Computed values

| Compound | Symmetry | Case | Theory | Result |
|---|---|---|---|---|
| YZrIr2Al | I-4m2 | uniaxial strain ε = -1.2% along [001] | PET-OMat-S (machine-learned potential) | E_strain 1.001 meV/atom; uniaxial stress (tension positive) -1.345 GPa |
| Ti2AgAl3 | Cmmm | biaxially strained by +1.5% in the (010) plane | DFT-r2SCAN | maximum first-shell bond length around silver 2.886 Å; lattice strain perpendicular to the (010) planes -1.160 % |
| CaIn3Pd4 | Im-3m | - | PET-OMAD-S (machine-learned potential) | bulk elastic modulus 111 GPa |
| Ca2CdZnSe4 | R3m | - | MS-PBEl | enthalpy of formation -1.1 eV atom⁻¹ |